1. Ta-doped β-Ga₂O₃ (C2/m, 8.33% of Ga sites substituted, 3.2×10²¹ cm⁻³), periodic array of neutral dopants, site beside 6 O, at the undoped r2SCAN lattice, no spin-orbit coupling: TASK on r2SCAN geometries (remark: not checked against measurements; dopant states pin the Fermi level, so the carrier count is an estimate) mean energy of the third-lowest majority-spin Ta d level in the conduction band (above the valence band edge) 6.04 eV, bottom of the third-lowest majority-spin Ta d level in the conduction band (above the valence band edge) 6.00 eV, top of the third-lowest majority-spin Ta d level in the conduction band (above the valence band edge) 6.25 eV, filling of the third-lowest majority-spin Ta d level in the conduction band 0.0 %, share on Ta of the third-lowest majority-spin Ta d level in the conduction band 75 %